Formula; Functional; Remark; Thermochemical threshold energy at 0 K [eV]
gas-phase dissociative electron attachment e⁻ + Li(MeCp) → Li⁻ + MeCp; ωB97M-V//ωB97X-D3(BJ); not checked against measurements; 3.07
the gas-phase dissociative electron attachment e⁻ + WOCl2 → WOCl + Cl⁻; B2GP-PLYP-D3(BJ)//ωB97X-D3(BJ); "not checked against measurements; a ground state's spin is unsure"; 1.20